Calculated properties

formula, symmetry, functional, remark, bulk/shear modulus ratio, longitudinal sound velocity [km s⁻¹], transverse acoustic velocity [km s⁻¹], average sound speed v_avg [km s⁻¹], Debye temperature [K], lower limit of lattice thermal conductivity [W/m-K]
rhombohedral CaY3Ni8, "R3m, no. 160", r²SCAN, "metallic, and in good metals electrons carry most of the heat", 2.72, 5.05, 2.51, 2.81, 339, 0.92